Computed values

A surface O atom (bonded to 4 Hf; 2.8 Å below the surface's top heavy atom; one of 6 alike) of monoclinic HfO$_2$($\bar{1}$11) hydroxylated to 2.3 bridged and 2.3 terminal OH groups/nm² was studied in r2SCAN+rVV10, where its length of the shortest oxygen–hafnium bond equals 2.13 Å and its longest O–Hf bond length equals 2.20 Å.
Within ωB97M-V//ωB97X-D3(BJ), gas-phase negative ion formation via e⁻ + AsHF → AsH⁻ + F (remark: not checked against measurements) is found to have a thermochemical threshold at 0 K of 3.19 eV.